Calculations on Cr on Hf's site in monoclinic HfO2 (P21/c) (charge +2, spin 1, about C1 symmetry, nucleus: Hf with 7 O at 2.03 to 2.24 Å, 3.08 Å from the atom with the most spin) with HSE06 (remark: hardly checked against measurements for such a metal; a lower, rearranged state exists; the isotropic part lacks core polarization) yield an isotropic component of the ¹⁷⁷Hf hyperfine tensor of 18.3 MHz and a dipolar ¹⁷⁷Hf hyperfine coupling constant T (A∥ = a_iso + 2T) of 1.08 MHz.